First-principles data

Al_Si close to the SiO2–Si3N4 interface, a-SiO2 side, 1.1 Å from interface 2, local coordination 1 N + 3 O
functional: HSE06
remark: one site in one model; this method missed its lab check
ε_vert(0→-1) − E_VBM(a-Si3N4): 1.22 eV
reorganization energy in the final charge state, q = 0 → -1: 1.05 eV
1D configuration coordinate offset ΔQ, charge states 0/-1: 1.9 amu^½ Å